First-principles data

| formula | space group | case | functional | remark | result |
|---|---|---|---|---|---|
| monoclinic Ga2O3 | - | Ga-site W (WGa), 4i, frac. coords. 0.34 0 0.19, growth conditions minimizing the defect's E_form | r²SCAN with HSE06 band edges | - | ΔEf(q = +3) with the Fermi energy at the VBM -6.87 eV; ΔEf(q = +2) with the Fermi energy at the VBM -4.89 eV; ΔEf(q = 0) with the Fermi energy at the VBM 2.26 eV |
| CuMgAs | P4/nmm | Mg self-interstitial (Mg_i), Δμ at the growth limit of lowest defect ΔHf | r²SCAN with HSE06 band edges | further charges may be stable | ΔEf(q = +2) with the Fermi energy at the VBM 2.61 eV; ΔEf(q = +1) with the Fermi energy at the VBM 2.79 eV; ΔEf(q = 0) with the Fermi energy at the VBM 3.01 eV |
| 2H-AlAgO2 | - | Al-site Ti (TiAl), assuming phase equilibrium with the bulk decomposition products | r²SCAN with HSE06 band edges | further charges may be stable | ΔEf(q = +1) with the Fermi energy at the VBM -0.54 eV |
| ordered Hf0.5Zr0.5O2 | P-4m2 | Hf-site Al (AlHf), Δμ at the growth limit of lowest defect ΔHf | r²SCAN with HSE06 band edges | further charges may be stable | ΔEf(q = 0) with the Fermi energy at the VBM 2.46 eV; ΔEf(q = -1) with the Fermi energy at the VBM 3.24 eV |
| AlCd2AgO4 | I-42m | Al-site Co (CoAl), assuming phase equilibrium with the bulk decomposition products | r²SCAN with HSE06 band edges | - | ΔEf(q = +2) with the Fermi energy at the VBM -0.01 eV; ΔEf(q = +1) with the Fermi energy at the VBM -0.29 eV; ΔEf(q = 0) with the Fermi energy at the VBM 0.92 eV |
| ordered In0.5Al0.5Sb | P-4m2 | Al self-interstitial (Al_i), Δμ at the growth limit of lowest defect ΔHf | r²SCAN+rVV10 with HSE06 band edges | further charges may be stable | ΔEf(q = +1) with the Fermi energy at the VBM 1.24 eV; ΔEf(q = 0) with the Fermi energy at the VBM 2.49 eV |
| Ba3Sr3Sb2N2 | P63/mmc | interstitial H, in the growth that favours it most | r²SCAN+rVV10 with HSE06 band edges | - | ΔEf(q = +1) with the Fermi energy at the VBM -0.50 eV |
| HfTiO4 | P-1 | V on Hf's site, in the growth that favours it most | r²SCAN with HSE06 band edges | further charges may be stable | ΔEf(q = +1) with the Fermi energy at the VBM -1.71 eV; ΔEf(q = 0) with the Fermi energy at the VBM 0.81 eV; ΔEf(q = -1) with the Fermi energy at the VBM 3.76 eV; ΔEf(q = -2) with the Fermi energy at the VBM 7.76 eV |
| Ba4NaSb3O12 | Im-3m | Sb-site Mn (MnSb), Δμ at the growth limit of lowest defect ΔHf | r²SCAN with HSE06 band edges | - | ΔEf(q = +2) with the Fermi energy at the VBM -0.06 eV; ΔEf(q = +1) with the Fermi energy at the VBM 0.34 eV; ΔEf(q = 0) with the Fermi energy at the VBM 1.49 eV; ΔEf(q = -1) with the Fermi energy at the VBM 3.24 eV |
| C | Fd-3m | Bi on C's site, in the growth that favours it most | r²SCAN with HSE06 band edges | - | ΔEf(q = +1) with the Fermi energy at the VBM 16.22 eV; ΔEf(q = 0) with the Fermi energy at the VBM 20.67 eV; ΔEf(q = -1) with the Fermi energy at the VBM 25.89 eV |
| Mg2AsN3 | Cmc21 | N-site O (ON), Wyckoff position 8b (0.15, 0.19, 0.41), chemical potentials fixed by the host's decomposition products | r²SCAN with HSE06 band edges | - | ΔEf(q = +1) with the Fermi energy at the VBM -0.57 eV |
| Ta4Ba5O15 | P-3m1 | Ta-site W (WTa), 2c position, (x, y, z) = (0, 0, 0.31), growth chemical potentials minimizing the defect's E_form | r²SCAN with HSE06 band edges | further charges may be stable | ΔEf(q = +1) with the Fermi energy at the VBM -3.49 eV; ΔEf(q = 0) with the Fermi energy at the VBM 0.25 eV |
| HfO2 | Pca21 | Hf-site K (KHf), Δμ at the growth limit of lowest defect ΔHf | r²SCAN with HSE06 band edges | - | ΔEf(q = -1) with the Fermi energy at the VBM 7.18 eV; ΔEf(q = -2) with the Fermi energy at the VBM 8.41 eV; ΔEf(q = -3) with the Fermi energy at the VBM 10.17 eV |
| La2BaO4 | Fd-3m | La-site vanadium, Δμ at the growth limit of lowest defect ΔHf | r²SCAN with HSE06 band edges | further charges may be stable | ΔEf(q = -4) with the Fermi energy at the VBM 20.82 eV |
| Al11O15N | P1 | Al-on-N antisite (AlN), Δμ at the growth limit of lowest defect ΔHf | r²SCAN with HSE06 band edges | - | ΔEf(q = +3) with the Fermi energy at the VBM -7.29 eV |
| V2O5 | Pnma | vanadium-site Cr (Cr_V), Wyckoff position 4c at (0.37, 0.25, 0.02), chemical potentials set by the host's decomposition phases | r²SCAN+rVV10 with HSE06 band edges | further charges may be stable | ΔEf(q = +1) with the Fermi energy at the VBM -0.76 eV; ΔEf(q = 0) with the Fermi energy at the VBM 0.87 eV |
| BiMg2O6P | Pnma | Mg-site vanadium, 4c position, (x, y, z) = (0.41, 0.25, 0.8), growth chemical potentials minimizing the defect's E_form | r²SCAN with HSE06 band edges | - | ΔEf(q = +3) with the Fermi energy at the VBM -4.76 eV; ΔEf(q = +2) with the Fermi energy at the VBM -3.28 eV; ΔEf(q = +1) with the Fermi energy at the VBM -1.11 eV; ΔEf(q = 0) with the Fermi energy at the VBM 2.25 eV; ΔEf(q = -1) with the Fermi energy at the VBM 7.47 eV |
| Ti3Ca2O8 | C2/m | Ti-site Co (CoTi), Wyckoff 2a (0, 0, 0), at the chemical potential limit that most favors the defect | r²SCAN with HSE06 band edges | further charges may be stable | ΔEf(q = +1) with the Fermi energy at the VBM -0.22 eV |
| B-Nb2O5 | C2/c | O-site Cl (ClO), 8f position, fractional coordinates 0.11, 0.45, 0.97, synthesis conditions most favouring the defect | r²SCAN with HSE06 band edges | further charges may be stable | ΔEf(q = +1) with the Fermi energy at the VBM -2.01 eV; ΔEf(q = 0) with the Fermi energy at the VBM 1.51 eV |
| α-quartz SiO2 | P3221 | Hf on Si's site, in the growth that favours it most | r²SCAN with HSE06 band edges | - | ΔEf(q = 0) with the Fermi energy at the VBM 1.77 eV; ΔEf(q = -1) with the Fermi energy at the VBM 9.54 eV; ΔEf(q = -2) with the Fermi energy at the VBM 16.22 eV |
| wakefieldite (VYO4) | - | vanadium-site Mo (Mo_V), Δμ at the growth limit of lowest defect ΔHf | r²SCAN with HSE06 band edges | further charges may be stable | ΔEf(q = +1) with the Fermi energy at the VBM -3.14 eV; ΔEf(q = 0) with the Fermi energy at the VBM 0.33 eV |
| Nb3KO8 | Cmcm | Nb self-interstitial (Nb_i), Δμ at the growth limit of lowest defect ΔHf | r²SCAN with HSE06 band edges | - | ΔEf(q = +4) with the Fermi energy at the VBM -10.15 eV; ΔEf(q = +3) with the Fermi energy at the VBM -6.88 eV |
| Pd3P2S8 | P-3m1 | Pd-site Gd (GdPd), Δμ at the growth limit of lowest defect ΔHf | r²SCAN+rVV10 with HSE06 band edges | - | ΔEf(q = +1) with the Fermi energy at the VBM 0.42 eV |
| TaLaBa2O6 | C2/m | Ta-site Cr (CrTa), Δμ at the growth limit of lowest defect ΔHf | r²SCAN with HSE06 band edges | - | ΔEf(q = +1) with the Fermi energy at the VBM 0.15 eV; ΔEf(q = 0) with the Fermi energy at the VBM 1.65 eV |